Task: estimate the PBE result for ScPb2SbO6 (Imm2) (-2.4% biaxial strain in the (100) plane, other dimensions held).
Answer: average nearest-neighbor distance 2.089 Å, shortest Sb nearest-neighbour distance 1.964 Å and longest Sb–neighbour distance in the first coordination sphere 2.009 Å

Task: estimate the PBEsol result for Si8C7Ge (Pm, monoclinic) (+1.5% [010] uniaxial strain, lateral dimensions fixed).
Answer: average nearest-neighbor distance 1.919 Å, shortest Ge nearest-neighbour distance 2.195 Å and longest Ge–neighbour distance in the first coordination sphere 2.245 Å